Simulation summary

When Y3Au (No. 63) is calculated with MACE-MPA-0 (machine-learned potential), the Hill shear modulus is 16.22 GPa, the aggregate Young's modulus Y (VRH) is 43.54 GPa, the ν (Hill average) is 0.342, the longitudinal acoustic velocity (polycrystalline average) is 3.163 km/s, the aggregate shear-wave velocity V_S is 1.548 km/s and the θ_D from the mean sound velocity is 169.6 K. We ran rVV10 on C16H24Br4CuN2 (No. 5) and found that its Hill shear modulus is 4.78 GPa, its aggregate Young's modulus Y (VRH) is 12.63 GPa, its largest local spin magnetic moment μ_spin is 0.428 Bohr magnetons and its ν (Hill average) is 0.322.